With HSE, we obtain for C6H8ClCuN2 (C2/c) a calculated monolayer bandgap Eg of 2.58 eV.

With HSE, we obtain for V3OI7 (P3m1) a calculated monolayer bandgap Eg of 1.26 eV.

With HSE, we obtain for GaS (C2/m) a calculated monolayer bandgap Eg of 3.34 eV.

Calculations on PdSe2 (R-3m) with HSE yield a calculated monolayer bandgap Eg of 1.08 eV.

With r2SCAN+rVV10, we obtain for CaAl6(SO4)4(OH)12 (R-3m) a calculated monolayer bandgap Eg of 6.34 eV and a calculated minimum direct band gap of the monolayer of 6.38 eV.

Calculations on Rb2CeBr8 (C2/m) with HSE yield a calculated monolayer bandgap Eg of 2.61 eV.

Calculations on CrSeBr (Pmmn) with r2SCAN+rVV10 yield a calculated monolayer bandgap Eg of 0.67 eV and a calculated smallest monolayer direct gap within a single spin channel of 0.73 eV.

Calculations on Co2Te3Se (C2/m) with r2SCAN+rVV10 yield a calculated monolayer bandgap Eg of 0.00 eV.

With HSE, we obtain for AuInS2 (Pccm) a calculated monolayer bandgap Eg of 3.66 eV.

With HSE, we obtain for V2Te2O7F2 (P-1) a calculated monolayer bandgap Eg of 3.72 eV.

Calculations on VF4 (P2_1/c) with HSE yield a calculated monolayer bandgap Eg of 4.11 eV.

Calculations on GeAs (R-3m) with HSE yield a calculated monolayer bandgap Eg of 1.92 eV.

With HSE, we obtain for CaMgSbI (R-3m) a calculated monolayer bandgap Eg of 2.11 eV.

Calculations on ordered ZrI1.5Br0.5 (Pmn2_1) with HSE yield a calculated monolayer bandgap Eg of 0.96 eV.

Calculations on NpHBr5 (C2/c) with HSE yield a calculated monolayer bandgap Eg of 2.56 eV.

Calculations on Al(OH)3 (P2_1/c) with HSE yield a calculated monolayer bandgap Eg of 6.17 eV.

Calculations on CuRh2F11 (Iba2) with r2SCAN+rVV10 yield a calculated monolayer bandgap Eg of 0.18 eV.

With HSE, we obtain for Mg2Al2Te2S3 (P-3m1) a calculated monolayer bandgap Eg of 3.25 eV.

With r2SCAN+rVV10, we obtain for NaClO4·2H2O (P-1) a calculated monolayer bandgap Eg of 6.48 eV and a calculated minimum direct band gap of the monolayer of 6.52 eV.

With HSE, we obtain for SiTe (Cm) a calculated monolayer bandgap Eg of 1.12 eV.

Calculations on YHCl2 (P63/mmc) with HSE yield a calculated monolayer bandgap Eg of 5.69 eV.

Calculations on SnSeS (P3m1) with r2SCAN+rVV10 yield a calculated monolayer bandgap Eg of 1.31 eV, a calculated minimum direct band gap of the monolayer of 1.74 eV and a calculated Eg (monolayer, with SOC) of 1.18 eV.

With HSE, we obtain for TbHoO2Br2 (P4mm) (remark: 4f levels left out) a calculated monolayer bandgap Eg of 5.96 eV.

With HSE, we obtain for Fe(SCN)2 (C2/m) a calculated monolayer bandgap Eg of 3.02 eV.

With r2SCAN+rVV10, we obtain for NaAg2OsBr8 (P2/m) a calculated monolayer bandgap Eg of 0.12 eV, a calculated minimum direct band gap of the monolayer of 0.12 eV and a calculated Eg (monolayer, with SOC) of 0.07 eV.

Calculations on PtTiTe2 (P21/c) with HSE yield a calculated monolayer bandgap Eg of 0.89 eV.

Calculations on Fe2(C2O4)(HPO4)2·2H2O (P-1) with r2SCAN+U+rVV10 yield a calculated monolayer bandgap Eg of 2.96 eV and a calculated minimum direct band gap of the monolayer of 3.01 eV.

With r2SCAN+rVV10, we obtain for MoNCl3 (P-1) a calculated monolayer bandgap Eg of 1.99 eV.

With HSE, we obtain for LiTl2AsS4 (Fddd) a calculated monolayer bandgap Eg of 3.05 eV.

Calculations on CoF3 (C2/m) with HSE yield a calculated monolayer bandgap Eg of 4.28 eV.

With r2SCAN+rVV10, we obtain for GeBSe4 (I4_1/a) a calculated monolayer bandgap Eg of 0.00 eV.

With r2SCAN+rVV10, we obtain for Li2PtBr6 (P-31m) a calculated monolayer bandgap Eg of 2.29 eV, a calculated minimum direct band gap of the monolayer of 2.32 eV and a calculated Eg (monolayer, with SOC) of 2.15 eV.